Calculations on HfCs$_{2}$Te$_{2}$Se [Cmc2$_{1}$, no. 36] with hybrid DFT (HSE06) yield a theoretical least direct gap of 1.93 eV.